Formula; Symmetry; Theory; Formation energy from the elements [eV per atom]
TaWN2; P-6m2; DFT-PBEsol; -0.81